DFT results

Q: What does BEEF-vdW give for the (100) face of Al$_2$InZn$_2$ [I4/mmm] (film thickness 9.9 Å)?
A: The work function is 4.45 eV.

Q: What does DFT-PBEsol give for the (110) face of full-Heusler AuBa$_2$Sb (film thickness 14.3 Å)?
A: The theoretical smallest direct gap is 0.582 eV.

Q: What does DFT-HSE06 give for a Se dopant on an O site in IrRb$_2$O$_2$F$_4$ [C2/m] (1-in-8 replacement)?
A: The theoretical gap between filled and empty levels is 1.372 eV, the net spin moment of the cell is 4 μB and the largest spin moment on one atom is 0.684 μB.

Task: estimate the optB88-vdW result for an atomically thin sheet of Mn$_3$VTe$_8$.
Answer: density of states within about 0.4 eV of the Fermi level 0.568 states/eV per atom, spin polarisation near the Fermi level 32.06 % and largest spin moment on one atom 3.141 μB

Q: What does DFT-HSE06 give for BaSnS3 [C2/m]?
A: The onset of strong absorption (10 per μm) is 3.742 eV, the reflectance at 589 nm is 15.64 %, the refractive index at 589 nm is 2.309, the extinction coefficient at 589 nm is 0.000, the refractive index at 193 nm is 2.557 and the extinction coefficient at 193 nm is 1.265.

As measured, undoped NaNbO3 (Pbcm) has a band gap of 3.26 eV.
Task: estimate the DFT-HSE06 result for neutral F at an interstitial site in N-phase sodium metaniobate (40-atom supercell).
Answer: theoretical widest gap near the Fermi level 3.344 eV, theoretical gap between filled and empty levels 3.344 eV, net spin moment of the cell 1 μB and largest spin moment on one atom 0.544 μB

Task: estimate the DFT-HSE06 result for the (100) surface of BaSrCa2Sb2O [I4mm] (4.8 Å film).
Answer: theoretical smallest direct gap 1.123 eV

Task: estimate the optPBE-vdW result for neutral Sn on the Ir site in SnIr$_2$Sc$_3$ [P4/mmm] (24-atom supercell).
Answer: density of states within about 0.4 eV of the Fermi level 0.508 states/eV per atom

Q: What does r²SCAN+SOC give for the (101) face of scandium monogermanide (ScGe) [I4$_1$/amd] (film thickness 7.6 Å)?
A: The work function is 2.79 eV.

Task: estimate the DFT (LDA) result for the (110) face of BiInAg [F$\bar{4}$3m] (film thickness 12.0 Å).
Answer: work function 4.50 eV

Task: estimate the DFT-HSE06 result for Sn$_8$Cu$_2$AuPd$_3$ [Pm].
Answer: energy of formation -0.29 eV/atom

Task: estimate the DFT-PBEsol result for a Be dopant on an Al site (next to 5 As and 1 P) in Al$_6$GaP$_3$As$_4$ [C2/m] (1-in-18 replacement).
Answer: density of states within about 0.4 eV of the Fermi level 0.387 states/eV per atom

Q: What does HISS give for the (110) face of SnMgSr$_2$ [Fm$\bar{3}$m] (film thickness 8.5 Å)?
A: The work function is 3.12 eV.

Q: What does DFT-PBEsol give for a Sn dopant on a Mg site in Ga$_2$Cu$_3$Mg [P6$_3$/mmc] (1-in-6 replacement)?
A: The density of states within about 0.4 eV of the Fermi level is 0.305 states/eV per atom.

Q: What does DFT-r2SCAN give for a neutral missing O atom (site 2 of 2) in ZnNaSO$_4$F [C2/c] (32-atom supercell, elemental reference states)?
A: The defect formation energy is 2.99 eV.

Q: What does HSE12 give for the (001) face of SnIn$_2$O$_5$ [Cmcm] (film thickness 10.5 Å)?
A: The electron affinity is 4.43 eV.

Q: What does HISS+SOC give for the (110) face of GaInNAs [Pmc2$_1$] (film thickness 9.9 Å)?
A: The electron affinity is 4.24 eV.

Q: What does DFT-PBEsol give for Al$_3$IrTa$_2$ [P6$_3$/mmc]?
A: The elastic constant C33 is 359.9 GPa, the elastic constant C44 is 120.9 GPa, the Poisson's ratio (Hill average) is 0.260, the longitudinal speed of sound in a polycrystal is 5.490 km/s, the transverse speed of sound in a polycrystal is 3.128 km/s and the elastic Debye temperature is 418.7 K.

Task: estimate the DFT-r2SCAN result for Y$_5$LaSb$_6$ [C2/m].
Answer: shortest distance between two atoms 3.076 Å

Task: estimate the DFT-r2SCAN result for the (11$\bar{2}$0) face of Cd$_5$S$_2$Se$_3$ [R3m] (film thickness 8.5 Å).
Answer: electron affinity 4.19 eV

Task: estimate the DFT (LDA) result for a Sb dopant on a Bi site in BiAuCs$_2$ [Cmcm] (1-in-8 replacement) (remark: doubtful: it includes the strain energy of another functional's geometry).
Answer: substitution energy -0.30 eV

Task: estimate the DFT (LDA) result for SnTi$_2$ [P6$_3$/mmc] (remark: doubtful: the average over energy may be far from the value at the Fermi level itself, and can even change the other way).
Answer: density of states within about 0.4 eV of the Fermi level 0.978 states/eV per atom

Task: estimate the DFT-PBEsol result for a H dopant on an O site in TlKO$_2$ [R$\bar{3}$m] (1-in-26 replacement).
Answer: substitution energy 2.85 eV

Q: What does DFT-PBEsol give for the (010) face of ZnNi$_2$Sc$_2$ [Immm] (film thickness 5.1 Å)?
A: The density of states within about 0.2 eV of the Fermi level is 1.031 states/eV per atom.